Simulation summary

At the DFT (r2SCAN) level, a neutral Vac_Si center in a sheet of SiBiTe3 (vs. pure elements, 30 atoms/cell) shows an energy of formation of 2.43 eV.

At the PET-OMAD-S (machine-learned potential) level, a neutral Vac_Si center (4-fold site) in Pt2GeSi2 in No. 2 (vs. pure elements, 30 atoms/cell) shows an energy of formation of 2.11 eV.

At the r2SCAN+rVV10 level, a neutral Vac_Al center (site 1 of 8) in ordered AlP0.25As0.375Sb0.375 in No. 8 (vs. pure elements, 32 atoms/cell) shows an energy of formation of 3.13 eV.

At the PET-OMAD-S (machine-learned potential) level, a neutral Ga_Sn center in Ga5AlSn in No. 123 (vs. pure elements, 28 atoms/cell) shows an energy of formation of 0.04 eV.

According to PET-OMat-S+D3(BJ) (machine-learned potential), a neutral Zn vacancy in K2ZnTe2 in C2/c (30-atom cell, from the pure elements) has an energy of formation of 2.20 eV.

According to r2SCAN+SOC, a neutral Vac_Nb center (next to 3 Cu, 1 Ru and 4 W) in Nb4W2RuCu in No. 166 (vs. pure elements, 32 atoms/cell) (remark: doubtful: it includes the strain energy of another functional's geometry) has an energy of formation of 3.54 eV.

At the hybrid DFT (HSE06) level, a neutral Si-on-Mn antisite in Y2MnSi2 in C2/m (30-atom cell, from the pure elements) (remark: doubtful: it includes the strain energy of another functional's geometry) shows an energy of formation of 0.69 eV.

At the PET-OMAD-S+D3(BJ) (machine-learned potential) level, a neutral Vac_Al center (next to 4 As) in In3Al3P2As4 in No. 21 (vs. pure elements, 24 atoms/cell) shows an energy of formation of 3.51 eV.

At the DFT (PBEsol) level, a neutral Sb vacancy (10-fold site) in Hf5Sb3 in Fmmm (32-atom cell, Hf-rich) shows an energy of formation of 3.62 eV.

At the TM level, a neutral Ag vacancy in La2AgSi in P21/m (32-atom cell, from the pure elements) (remark: doubtful: it includes the strain energy of another functional's geometry) shows an energy of formation of 0.89 eV.

According to DFT (r2SCAN), a neutral Ga vacancy in CaIrGaAl in R3m (52-atom cell, from the pure elements) has an energy of formation of 1.86 eV.

According to WC, a neutral Au_In center in InAu2Sb in No. 187 (vs. pure elements, 32 atoms/cell) (remark: doubtful: it includes the strain energy of another functional's geometry) has an energy of formation of 0.98 eV.

At the r2SCAN+rVV10 level, a neutral O interstitial in TaNi6Ga in P-6m2 (24-atom cell, from the pure elements) shows an energy of formation of -0.46 eV.

At the r2SCAN+SOC level, a neutral Vac_P center in La2PTe in No. 166 (vs. pure elements, 28 atoms/cell) (remark: doubtful: it includes the strain energy of another functional's geometry) shows an energy of formation of 4.51 eV.

According to DFT (PBEsol), a neutral Au vacancy (next to 1 Au, 4 Ca, 3 In and 3 Pd) in Ca2PdAu3In2 in P3m1 (32-atom cell, from the pure elements) has an energy of formation of 1.25 eV.

According to DFT (r2SCAN), a neutral Si_i center in Ca2Pt3NiSi4 in No. 115 (vs. pure elements, 30 atoms/cell) has an energy of formation of 1.55 eV.